| crystal | symmetry | functional | remark | result |
|---|---|---|---|---|
| K3Mg2BiO6 | C2/m | PBEsol | doubtful | harmonic mean of the directional hole effective masses 2.281 m_e |
| In2SnS5 | P1 | mBJ | - | harmonic mean of the directional hole effective masses 1.444 m_e |
| CsLuS2O8 | P-3m1 | r²SCAN+D3(BJ)-ATM | doubtful | harmonic mean of the directional hole effective masses 4.778 m_e |
| NaLi2AgSr2S4 | Cm | LDA | - | harmonic mean of the directional hole effective masses 0.637 m_e |
| HgCN2 | R-3m | PBEsol | doubtful | harmonic mean of the directional hole effective masses 0.649 m_e |
| Sr2Sc2Si2PN5 | P1 | vdW-DF2 | doubtful | harmonic mean of the directional hole effective masses 1.017 m_e |
| InBiCl6 | P312 | r²SCAN+D3(BJ) | - | harmonic mean of the directional hole effective masses 2.578 m_e |
| Na4H4TeS3 | Cm | BLYP+D3 | doubtful | harmonic mean of the directional hole effective masses 1.110 m_e |
| Zn2Sn2P3As | C2 | PBEsol | - | harmonic mean of the directional hole effective masses 0.141 m_e |
| ZrRhAs | F-43m | PBEsol | - | harmonic mean of the directional hole effective masses 0.366 m_e; G_H 63.07 GPa; E_VRH 167.6 GPa; elastic modulus C11 229.3 GPa; elastic modulus C12 129.8 GPa |
| KNbO2 | R3m | LDA (VWN) | - | harmonic mean of the directional hole effective masses 0.536 m_e |
| Zn2HgO3 | R-3m | PBEsol | doubtful | harmonic mean of the directional hole effective masses 1.044 m_e |
| Sc2GeMoO8 | I-4 | PBEsol | doubtful | harmonic mean of the directional hole effective masses 2.449 m_e |
| MgTlInSnS4 | I222 | r²SCAN+rVV10 | - | harmonic mean of the directional hole effective masses 0.489 m_e |
| CaS3 | P-421m | r²SCAN | - | harmonic mean of the directional hole effective masses 1.373 m_e; maximum zone-centre phonon frequency ω_max of the modelled cell 467.4 1/cm |
| CdZnSi2Sb2P2 | C2 | SCAN+rVV10 | - | harmonic mean of the directional hole effective masses 0.188 m_e; enthalpy of mixing ΔH_mix from the I-4 end members CdZnSi2P4 and CdZnSi2Sb4 68.42 meV atom⁻¹ |
| Sn3CdSSe3 | R3m | MS1 | doubtful: the gap is so narrow that the bands may be inverted | harmonic mean of the directional hole effective masses 0.299 m_e |
| LaSbS2F2 | Pmn21 | optB88-vdW | doubtful | harmonic mean of the directional hole effective masses 1.541 m_e |
| Tl2SiCl6 | Fm-3m | WC | - | harmonic mean of the directional hole effective masses 0.789 m_e; G_H 10.72 GPa; E_VRH 27.47 GPa; elastic modulus C11 30.62 GPa; elastic modulus C12 16.15 GPa |
| SrMg5Bi4 | P-3m1 | r²SCAN | - | harmonic mean of the directional hole effective masses 0.114 m_e |
| Ag2TaAsO6 | P-1 | r²SCAN | - | harmonic mean of the directional hole effective masses 2.700 m_e |
| BaTiAs2S8 | P-3 | PBEsol | - | harmonic mean of the directional hole effective masses 0.763 m_e |
| CsRb3TlBr5 | P1 | HSE12s | doubtful | harmonic mean of the directional hole effective masses 1.329 m_e |
| Sr3Lu4O9 | R3 | r²SCAN | - | harmonic mean of the directional hole effective masses 1.310 m_e |
| ZrAuGa | F-43m | LDA | - | harmonic mean of the directional hole effective masses 0.270 m_e; G_H 56.15 GPa; E_VRH 148.8 GPa; elastic modulus C11 194.9 GPa; elastic modulus C12 114.9 GPa |
| Cu2ScGaS4 | I-4 | HSE06 | doubtful | harmonic mean of the directional hole effective masses 1.311 m_e |
| Si3N2O3 | Cmcm | PBEsol | - | harmonic mean of the directional hole effective masses 0.902 m_e; G_H 131.7 GPa; E_VRH 332.7 GPa; Hill-averaged Poisson ratio 0.264; longitudinal sound speed in the polycrystalline material 10.44 km/s |
| CuAgCdSnS4 | I-4 | GAM | - | harmonic mean of the directional hole effective masses 0.344 m_e; G_H 19.73 GPa; E_VRH 51.86 GPa; elastic modulus C11 64.36 GPa; elastic modulus C12 40.81 GPa |
| CuAgN2C2O2 | C2/m | SCAN+rVV10 | - | harmonic mean of the directional hole effective masses 1.010 m_e |
| Mg3HgO4 | C2/m | HLE17 | - | harmonic mean of the directional hole effective masses 1.391 m_e |
| Sr2Ta2O7 | C2/m | LDA | - | harmonic mean of the directional hole effective masses 1.540 m_e |
| BaSrPb4Te6 | C2/m | mTASK | doubtful | harmonic mean of the directional hole effective masses 0.293 m_e |